crystal, system, method, valence band maximum below the vacuum level [eV]
Tl₂O, 2D slab, optB88-vdW, 4.78